DFT results

W4SSe7 in P3m1, In substituting for W (site 1 of 4), 1 in 12
functional: LDA
remark: doubtful: it includes the strain energy of another functional's geometry
substitutional energy: 4.3 eV

ZrMo2 in I41/amd, Nb substituting for Zr, under -0.8% of biaxial strain in the (001) plane, 1 in 8
functional: PET-MAD-S 1.6 (machine-learned potential)
substitutional energy: 0.5 eV

InGaAl2P4 in R3m, Cd substituting for Al (site 1 of 2), 1 in 8
functional: PET-OMat-S (machine-learned potential)
substitutional energy: 1.6 eV

dyscrasite (Ag<sub>3</sub>Sb) in Pmm2, #25, Mg<sub>Ag</sub> defect (site 3 of 3), 1 out of 24
functional: PBEsol
substitutional energy: -0.6 eV

TiWCo<sub>6</sub> in P4/mmm, #123, Hf<sub>Ti</sub> defect, 1 out of 4
functional: PBE
substitutional energy: 0.2 eV

SiO2 in P6322, N substituting for O (site 2 of 2), 1 in 24
functional: PW91
remark: doubtful: it includes the strain energy of another functional's geometry
substitutional energy: 5.5 eV

NaLiNb2O6 in R3, Mg substituting for Li, 1 in 4
functional: MACE-MPA-0 (machine-learned potential)
substitutional energy: -1.4 eV

TiSSe, Bi substituting for Se in a sheet, 1 in 12
functional: PBE
remark: doubtful
substitutional energy: 1.5 eV

B2 AlRh, Zn<sub>Al</sub> defect, 1 out of 16
functional: rVV10
remark: doubtful: it includes the strain energy of another functional's geometry
substitutional energy: 0.8 eV

Zn<sub>3</sub>In<sub>2</sub>Te<sub>6</sub> in P3m1, #156, Ge<sub>In</sub> defect (4-fold site), 1 out of 6
functional: PBEsol
remark: doubtful: it includes the strain energy of another functional's geometry
substitutional energy: 0.9 eV

PtSeTe in P3m1, Cl substituting for Se, 1 in 9
functional: PET-OMat-S (machine-learned potential)
remark: doubtful: it includes the strain energy of another functional's geometry
substitutional energy: 0.0 eV

ordered Ge<sub>1.5</sub>Si<sub>1.5</sub>N<sub>4</sub> in P-6, #174, Sb<sub>Ge</sub> defect, 1 out of 6
functional: MACE-MPA-0+D3(BJ) (machine-learned potential)
substitutional energy: 2.9 eV

aluminum orthotantalate (AlTaO<sub>4</sub>) in C2/m, #12, N<sub>O</sub> defect (site 1 of 4), 1 out of 24
functional: PBEsol
substitutional energy: 5.1 eV

ordered InAs<sub>0.75</sub>P<sub>0.25</sub> in P-43m, #215, Si<sub>P</sub> defect, 1 out of 4
functional: PBE
remark: doubtful
substitutional energy: 1.4 eV

Sc<sub>2</sub>InN<sub>3</sub> in P-3m1, #164, Zn<sub>In</sub> defect, 1 out of 6
functional: PW91
remark: doubtful: it includes the strain energy of another functional's geometry
substitutional energy: 0.8 eV

RuNiAl<sub>2</sub> in Fm-3m, #225, Au<sub>Ni</sub> defect, 1 out of 8
functional: PBE
substitutional energy: 1.1 eV

Sr<sub>2</sub>TiSnO<sub>6</sub> in I4/m, #87, Sb<sub>Sn</sub> defect, 1 out of 4
functional: SevenNet-l3i5 (machine-learned potential)
substitutional energy: 1.4 eV

CdInGaSe<sub>4</sub> in I-4, #82, Sn<sub>Ga</sub> defect, 1 out of 5
functional: PET-OMat-S (machine-learned potential)
substitutional energy: 0.9 eV

rhombohedral bismuth iron oxide in R3c, #161, Ti<sub>Fe</sub> defect, 1 out of 6
functional: r²SCAN
substitutional energy: -4.1 eV

GeSi4C4Sn in Cm, In substituting for Si (site 1 of 4), 1 in 12
functional: optB86b-vdW
remark: doubtful: it includes the strain energy of another functional's geometry
substitutional energy: 1.4 eV

beta-lanthanum metal, Y<sub>La</sub> defect, 1 out of 27
functional: r2SCAN+SOC
remark: doubtful: it includes the strain energy of another functional's geometry
substitutional energy: -0.1 eV

ordered CdCl<sub>1.5</sub>Br<sub>0.5</sub> in P3m1, #156, O<sub>Br</sub> defect, 1 out of 4
functional: PBE+D3(BJ)
substitutional energy: 1.9 eV

Mg3Zn2O5 in I4/mmm, Bi substituting for Mg (site 1 of 2), 1 in 15
functional: r2SCAN+rVV10
substitutional energy: 8.1 eV

ordered Si<sub>0.5</sub>Ge<sub>0.5</sub> in Pmma, #51, As<sub>Ge</sub> defect (next to 2 Ge and 2 Si), 1 out of 16
functional: r²SCAN
remark: doubtful: it includes the strain energy of another functional's geometry
substitutional energy: 0.6 eV

ordered Ta<sub>0.5</sub>Nb<sub>0.5</sub>N in Imm2, #44, O<sub>N</sub> defect (next to 4 Nb and 2 Ta), 1 out of 16
functional: PBE
substitutional energy: -0.8 eV

ordered Sc<sub>0.8</sub>Al<sub>0.2</sub>N in R-3m, #166, Cd<sub>Al</sub> defect, 1 out of 4
functional: SevenNet-0+D3(BJ) (machine-learned potential)
substitutional energy: 4.4 eV

wurtzite tin monocarbide, Al<sub>Sn</sub> defect, 1 out of 18
functional: optB88-vdW
substitutional energy: -1.2 eV

ilmenite sodium metabismuthate, Mg<sub>Na</sub> defect, 1 out of 6
functional: MACE-MPA-0 (machine-learned potential)
substitutional energy: -2.5 eV

Ge<sub>3</sub>C in P-4m2, #115, P<sub>C</sub> defect, 1 out of 8
functional: PBEsol
substitutional energy: -1.3 eV

Zr<sub>2</sub>CSn MAX phase, B<sub>C</sub> defect, 1 out of 8
functional: r²SCAN
remark: doubtful: it includes the strain energy of another functional's geometry
substitutional energy: 0.8 eV

CoP3 in Im-3, Ir substituting for Co, 1 in 8
functional: PBE
substitutional energy: -0.3 eV

Pt<sub>2</sub>CuAl<sub>2</sub> in P3m1, #156, Li<sub>Pt</sub> defect (next to 5 Al, 3 Cu and 3 Pt), 1 out of 12
functional: MACE-MPA-0 (machine-learned potential)
substitutional energy: 1.1 eV